Calculated properties

Calculations on BiSc3SeS5 (space group P21/m, monoclinic) with Hartree-Fock yield a calculated Eg^dir of 8.398 eV. With DFT (r2SCAN), we obtain for ZnPb3Se4 (space group R-3m, rhombohedral) a calculated Eg^dir of 0.566 eV.